Simulation summary

| compound | symmetry | case | method | remark | result |
|---|---|---|---|---|---|
| tetragonal CaPbTe2 | P4/mmm, No. 123 | neutral lead-on-calcium antisite defect, cell size N_atoms = 32 | HSE06 hybrid DFT | - | computed gap between filled and empty levels 1.587 eV |
| HfTiS4 | P-3m1 | Sb substituting for Hf, 25% Sb | vdW-DF2 | doubtful: the moment doesn't fit the electron count, so bands are partly filled on this k-mesh | computed gap between filled and empty levels 0.000 eV |
| Rb4MoS4 | P-43m | - | HSE06 hybrid DFT | - | computed gap between filled and empty levels 1.524 eV; largest spin moment on one atom 1.171 μB |
| In2AsP | P-4m2 | Sb substituting for As, 1 in 8 | DFT (PBE) | - | computed gap between filled and empty levels 0.000 eV |
| GaAs (gallium(III) arsenide) | - | substitutional tellurium on the arsenic site, 1-in-16 replacement | DFT-LDA | - | computed gap between filled and empty levels 0.000 eV |
| InGaTe2 | P-6m2 | Pb substituting for Ga, 12.5% Pb | optB86b-vdW | - | computed gap between filled and empty levels 0.000 eV |
| trigonal Ca3Ag3PAs2 | P3, No. 143 | neutral arsenic-on-silver antisite defect, cell size N_atoms = 27 | PBEsol0 | doubtful: the step to a band edge, which was taken from another method's bands, may not hold here | computed gap between filled and empty levels 0.000 eV |
| BiSbSeTe2 | R3m | - | DFT (PBE) | - | computed gap between filled and empty levels 0.176 eV |